1. Im-3m Nb(110)/Fm-3m PtSn2(110): r²SCAN+rVV10 separation work 3.31 J/m², shortest nearest-neighbour distance across the interface 2.80 angstrom, work function of Nb minus that of PtSn2 0.253 eV
2. Fm-3m TiN(100) on R-3m GaGeTe(0001): r²SCAN+rVV10 (remark: this method failed a lab check: work of separation) separation work 0.478 J/m²
3. R-3 CaPdF6(01-12)/R-3m Sb2Te2Se(0001): r²SCAN+rVV10 separation work 0.316 J/m², shortest nearest-neighbour distance across the interface 2.71 angstrom, dipole-induced potential shift at the interface 1.68 eV
4. Fd-3m LaPt2(100) on Pnma Ca2Sn(001): r²SCAN+rVV10 with HSE06 band edges (remark: this method failed a lab check: a barrier's change between two metals on one substrate) Schottky barrier Φ_n 0.538 eV, Schottky barrier Φ_p -0.158 eV
5. Fm-3m Au(110)/R-3 ZnPtF6(12-32) interface: r²SCAN+rVV10 with HSE06 band edges (remark: this method failed a lab check: a barrier's change between two metals on one substrate) Schottky barrier Φ_n 0.705 eV, Schottky barrier Φ_p 3.56 eV
6. La2Ni16Ga (R3m), (01-12) surface: r2SCAN surface energy per unit area 1.90 J/m²
7. Pnma Ca2Si(100) deposited on Pnma Ca2Ge(100), fit 2: r²SCAN+rVV10 with HSE06 band edges VBO (Ca2Si − Ca2Ge) -0.124 eV, CBO (Ca2Si − Ca2Ge) -0.142 eV
8. BaTi0.5Zr0.5O3/PbHfO3 (substrate: BaZrO3(001)): a dielectric-dependent hybrid+SOC VBO (BaTi0.5Zr0.5O3 − PbHfO3) -0.603 eV, computed band gap of BaTi0.5Zr0.5O3 3.89 eV, computed band gap of PbHfO3 2.97 eV
9. ZrNb7 (R-3m): r2SCAN net spin moment 0.00 μ_B/atom
10. monoclinic Cs2GeO2Se (No. 11): r²SCAN+rVV10 bulk elastic modulus 16 GPa
11. P4_32_12 ZnP2(001)/F-43m ZnSe(100): r²SCAN+rVV10 separation work 0.475 J/m², shortest nearest-neighbour distance across the interface 2.32 angstrom, dipole-induced potential shift at the interface -0.334 eV
12. Ca/Si(110): r²SCAN with HSE06 band edges Schottky barrier Φ_n 0.568 eV, Schottky barrier Φ_p 0.551 eV [experimental value: Ca on Si: Schottky barrier for electrons 0.4 eV (300 K, n-type, highest reported value)]
13. Zn2NCl (Pna21): r2SCAN D_calc 4.44 g/cm3, formation energy with respect to competing phases -109 meV/atom, E_coh 2.90 eV atom⁻¹
14. R-3m B(11-20) deposited on F-43m InP(110): r²SCAN+rVV10 with HSE06 band edges VBO (B − InP) 0.945 eV, CBO (B − InP) 1.62 eV
15. I-42d AgInSe2(101) deposited on P-4m2 InGaSb2(100) [zincblende (110)], fit 2: r²SCAN+rVV10 with HSE06 band edges VBO (AgInSe2 − InGaSb2) -0.863 eV, CBO (AgInSe2 − InGaSb2) -0.0934 eV
16. orthorhombic Li2SiS3 (No. 36): HSE06 computed minimum vertical gap between the valence and conduction bands 4.35 eV
17. Ge/AlAs on GaAs(110): HSE06+SOC VBO (Ge − AlAs) 1.26 eV, computed band gap of Ge 0.711 eV, computed band gap of AlAs 1.97 eV [experimental value: the interface of Ge with AlAs: valence band offset 0.95 eV (in size, photoemission)]
18. calcium-ferrite-type CaGa2O4 (Pnma), (011) surface: r2SCAN surface energy per unit area 1.50 J/m²
19. I4_1/amd YSi2(001)/R-3m PdCoO2(0001), fit 3: r²SCAN+rVV10 separation work 4.84 J/m², shortest nearest-neighbour distance across the interface 2.17 angstrom, work function of YSi2 minus that of PdCoO2 0.104 eV
20. Im-3m Nb(110)/R-3m B6As(01-12): r²SCAN+rVV10 shortest nearest-neighbour distance across the interface 2.26 angstrom, dipole-induced potential shift at the interface 0.367 eV
21. Sn(100) bonded to zircon-type HfSiO4(100): r²SCAN+rVV10 interlayer distance at the interface 2.18 angstrom
22. I4/mcm Ta2Si(211)/Im-3m W(110): r²SCAN+rVV10 separation work 5.70 J/m², shortest nearest-neighbour distance across the interface 2.44 angstrom, work function of Ta2Si minus that of W -0.444 eV
23. P-6m2 MoC(10-10)/P-3m1 La2O3(0001): r²SCAN+rVV10 shortest nearest-neighbour distance across the interface 1.43 angstrom, dipole-induced potential shift at the interface 2.65 eV
24. P63/mmc Mo2GaC(0001) on Fd-3m Ge(111): r²SCAN+rVV10 with HSE06 band edges (remark: this method failed a lab check: a barrier's change between two metals on one substrate) Schottky barrier Φ_n 0.655 eV, Schottky barrier Φ_p 0.0156 eV
25. Fm-3m Al(110)/Pmc2_1 ScAlN2(110) [wurtzite (10-10)] interface: r²SCAN+rVV10 with HSE06 band edges (remark: this method failed a lab check: a barrier's change between two metals on one substrate) Schottky barrier Φ_n 1.45 eV, Schottky barrier Φ_p 2.76 eV
26. 1L-WSSe (S side down)/Ni(111) interface: r²SCAN+rVV10 unrelaxed separation energy per unit area 1.21 J/m², equilibrium interlayer distance d_eq 2.09 angstrom, contact work function 5.00 eV, vacuum level shift on adding the 2D layer -0.969 eV
27. Cmcm ScSi(111) on R3m InGaZnO4(11-20): r²SCAN+rVV10 (remark: this method failed a lab check: work of separation) separation work 1.71 J/m²
28. P-3m1 HfS2(0001) on Fm-3m ZrO2(111), fit 2: r²SCAN+rVV10 with HSE06 band edges VBO (HfS2 − ZrO2) 1.11 eV, CBO (HfS2 − ZrO2) -2.04 eV
29. I4/mcm Fe2B(101) on F-43m ZnSe(110): r²SCAN+rVV10 (remark: this method failed a lab check: work of separation) separation work 1.33 J/m²
30. Im-3m W(110)/R-3m MgCN2(01-12) interface: r²SCAN+rVV10 with HSE06 band edges (remark: this method failed a lab check: a barrier's change between two metals on one substrate) Schottky barrier Φ_n 1.96 eV, Schottky barrier Φ_p 3.07 eV
31. MgS/Cd0.625Zn0.375S (substrate: GaAs(001)): HSE06+SOC CBO (Cd0.625Zn0.375S − MgS) -1.16 eV, VBO (MgS − Cd0.625Zn0.375S) -0.948 eV, computed band gap of MgS 4.53 eV, computed band gap of Cd0.625Zn0.375S 2.43 eV
32. PtSSe/WTe2 van der Waals heterostructure: r²SCAN+rVV10 interlayer binding energy 15.9 meV Å⁻², van der Waals gap 3.70 angstrom, interface dipole (ID) 0.119 eV